First-principles data

calcium monosilicide in contact with silicon(111), with Ga segregation by r2SCAN with HSE06 band edges (remark: this method failed its lab check) -> n-type Schottky barrier height 0.53 eV, p-type Schottky barrier height 0.59 eV
zircon-type hafnium silicate (101) covered by platinum(001) by r2SCAN+rVV10 -> vertical distance across the interface 2.17 angstrom
Lu3Si5 on InGaAs2(110) by r2SCAN with HSE06 band edges (remark: this method failed a lab check: a barrier's change between two contacts on one III–V crystal; this method failed a lab check: a barrier's change between two nitrides or other such compounds on Si or Ge) -> n-type Schottky barrier height -0.64 eV, p-type Schottky barrier height 1.16 eV
scheelite-type YLF(101) covered by niobium(110) by r2SCAN+rVV10 with HSE06 band edges -> n-type Schottky barrier height 3.19 eV
GaAsP (P fraction 0.25)/GeSn (Sn fraction 0.03125) heterojunction (substrate: Ge(110)) by HSE06+SOC (remark: this method failed a lab check: barrier for electrons) -> CBM of Ge0.96875Sn0.03125 relative to GaAs0.75P0.25 -0.161 eV
TaB2 on Si(111) by r2SCAN with HSE06 band edges (remark: this method failed its lab check) -> n-type Schottky barrier height 0.50 eV, p-type Schottky barrier height 0.62 eV
tetragonal InGaP2(112) [zincblende (110)]/rhombohedral RbLaSe2(10-14) by r2SCAN+rVV10 -> work of separation 0.41 J/m², closest atomic contact across the interface 2.71 angstrom, interfacial dipole 1.08 eV
NbRh3 on AlGaAs2(110) by r2SCAN -> interfacial energy σ 0.33 J/m²
Cr(110) on LiGaO2(100) (β-NaFeO2 structure) by r2SCAN+rVV10 -> vertical distance across the interface 1.64 angstrom
Ni(001) on ThO2(110) (fluorite structure) by r2SCAN+rVV10 -> vertical distance across the interface 2.20 angstrom
orthorhombic Y3Ge4(001)/cubic lithium sulfide (111) by r2SCAN+rVV10 (remark: this method failed a lab check: work of separation) -> work of separation 0.74 J/m²
hexagonal neodymium(0001)/cubic yttrium dihydride (111) by r2SCAN+rVV10 -> work of separation 1.79 J/m², closest atomic contact across the interface 2.35 angstrom, CPD 0.47 eV
orthorhombic Ag3Sn(001)/trigonal hafnium disulfide (0001) by r2SCAN+rVV10 -> closest atomic contact across the interface 2.62 angstrom, interfacial dipole -0.84 eV
fcc silver(100)/orthorhombic FeAl3Si2(001) by r2SCAN+rVV10 -> work of separation 2.32 J/m², closest atomic contact across the interface 2.48 angstrom, CPD -0.42 eV
Pnma YF3(111) on R-3m KTbS2(10-11) by r2SCAN+rVV10 with HSE06 band edges (remark: 4f levels left out) -> VBM of YF3 relative to KTbS2 -4.90 eV, CBM of YF3 relative to KTbS2 2.27 eV
Fm-3m LaTe(100) on P63/mmc SrAgP(10-12) by r2SCAN+rVV10 with HSE06 band edges (remark: this method failed a lab check: a barrier's change between two metals on one substrate) -> n-type Schottky barrier height 0.61 eV, p-type Schottky barrier height 0.34 eV
Cd0.1875Mg0.8125S0.5Te0.5/GaP0.125Sb0.875 on GaP0.125Sb0.875(110) by HSE06+SOC (remark: this method failed a lab check: barrier for electrons) -> CBM of GaP0.125Sb0.875 relative to Cd0.1875Mg0.8125S0.5Te0.5 -0.280 eV
tantalum disilicide in contact with silicon(111), with C segregation by r2SCAN with HSE06 band edges (remark: this method failed its lab check) -> n-type Schottky barrier height 0.54 eV, p-type Schottky barrier height 0.57 eV
YIr in contact with aluminum nitride (10-10) by r2SCAN -> interfacial energy σ 1.49 J/m²
Si-terminated FeSi-type cobalt monosilicide (111) covered by copper(001) by r2SCAN+rVV10 -> work of separation 3.34 J/m², adhesion work (no more than twice the surface energy of the metal) 3.34 J/m², wetting angle θ 49 degrees, vertical distance across the interface 0.98 angstrom
tetragonal Hf5Te4(110)/delafossite PtCoO2(0001) by r2SCAN+rVV10 -> work of separation 3.78 J/m², closest atomic contact across the interface 2.51 angstrom, CPD -1.68 eV
amorphous Ge0.9Dy0.1O1.95 on 4H-SiC by dielectric-dependent PBE0 (remark: a learned potential made the glass; 4f levels left out) -> calculated band-gap energy of the gate insulator 6.223 eV
tetragonal Ca3BN3(110)/orthorhombic zinc silicon nitride (010) by r2SCAN+rVV10 -> work of separation 1.86 J/m², closest atomic contact across the interface 1.79 angstrom, interfacial dipole -3.32 eV
nickel germanide in contact with InAlAs2(001) by r2SCAN -> interfacial energy σ 1.14 J/m²